| Formula | Space group | Case | Method | Result |
|---|---|---|---|---|
| B2 NpAs | - | - | PBEsol | lattice constant a 3.439 Å; density 12.73 g/cm³; mean distance to the nearest neighbour 2.979 Å; mean distance from As to its 8 nearest neighbours 2.979 Å |
| monoclinic WP<sub>2</sub> | - | Bi<sub>W</sub> defect, 1 in every 12 substituted | r2SCAN | lattice constant a 8.611 Å; lattice constant b 3.299 Å; lattice constant c 7.445 Å; mean distance from the doped site to its 11 nearest neighbours 2.946 Å; change in volume per atom 4.349 % |
| rhombohedral La<sub>2</sub>FeZnO<sub>6</sub> | R-3 | Ti<sub>La</sub> defect, 1 in every 8 substituted | r2SCAN | lattice constant a 5.536 Å; lattice constant c 13.54 Å; mean distance from the doped site to its 9 nearest neighbours 2.367 Å; change in volume per atom 0.444 % |
| rhombohedral Ta<sub>7</sub>Cr<sub>6</sub> | R-3m | - | r2SCAN | lattice constant a 4.934 Å; lattice constant c 28.01 Å; density 13.32 g/cm³; mean distance to the nearest neighbour 2.592 Å; shortest distance between two atoms 2.411 Å |
| hexagonal NbWMo<sub>2</sub>Te<sub>8</sub> | P-6m2 | Bi<sub>Te</sub> defect (site 1 of 4), 1 in every 32 substituted | r2SCAN+rVV10 | lattice constant a 3.585 Å; lattice constant c 27.96 Å; mean distance from the doped site to its 3 nearest neighbours 2.844 Å; change in volume per atom -0.537 % |
| hexagonal Zr<sub>5</sub>AlSb<sub>3</sub> | P6<sub>3</sub>/mcm | Sn<sub>Al</sub> defect, 1 in every 4 substituted | r2SCAN | lattice constant a 8.722 Å; lattice constant c 5.860 Å; mean distance from the doped site to its 8 nearest neighbours 2.873 Å; change in volume per atom 1.050 % |
| Hf2Ti3Rh | R-3m | - | r2SCAN | lattice constant a 5.545 Å; lattice constant c 12.14 Å |
| In2Ga2S3Te | Pm | - | r2SCAN | lattice constant a 4.950 Å; lattice constant b 3.921 Å; lattice constant c 10.40 Å |
| tetragonal MgRh<sub>4</sub>Zn<sub>2</sub>In | P4/mmm | - | r2SCAN | lattice constant a 4.339 Å; lattice constant c 6.128 Å |
| triclinic Hg<sub>7</sub>Se<sub>2</sub>Te<sub>5</sub> | P1 | S<sub>Te</sub> defect (site 2 of 5), 1 in every 10 substituted | r2SCAN | lattice constant a 4.540 Å; lattice constant b 7.862 Å; lattice constant c 13.57 Å; mean distance from the doped site to its 4 nearest neighbours 2.609 Å; change in volume per atom -2.184 % |
| monoclinic NbW<sub>3</sub>S<sub>4</sub>Te<sub>4</sub> | Pm | Cl<sub>S</sub> defect (site 2 of 4), 1 in every 8 substituted | r2SCAN+D3(BJ) | lattice constant a 5.846 Å; lattice constant b 3.385 Å; lattice constant c 13.55 Å; mean distance from the doped site to its 3 nearest neighbours 2.542 Å; change in volume per atom 0.327 % |
| monoclinic W<sub>2</sub>Mo<sub>3</sub>Se<sub>10</sub> | Cm | - | r2SCAN+D3(BJ) | lattice constant a 24.69 Å; lattice constant b 3.303 Å; lattice constant c 7.547 Å; density 7.802 g/cm³; mean distance to the nearest neighbour 2.524 Å; β of the conventional cell 91.47 ° |
| Ta3WS7Se | Cm | N substituting for S (site 6 of 7), 1 in 21 | r2SCAN+rVV10 | lattice constant a 5.713 Å; lattice constant b 3.291 Å; lattice constant c 24.85 Å; mean distance from the doped site to its 3 nearest neighbours 2.024 Å; change in volume per atom -0.237 % |
| Cu2ZnSiSe4 | Pmn21 | In substituting for Si, 1 in 4 | r2SCAN | lattice constant a 7.780 Å; lattice constant b 6.832 Å; lattice constant c 6.505 Å; mean distance from the doped site to its 4 nearest neighbours 2.571 Å; change in volume per atom 2.291 % |
| Pt5Pd | P4/mmm | - | r2SCAN | lattice constant a 2.781 Å; lattice constant c 11.81 Å |
| rhombohedral Mg<sub>4</sub>Ta<sub>3</sub>TiN<sub>8</sub> | R-3m | - | r2SCAN | lattice constant a 6.079 Å; lattice constant c 15.36 Å |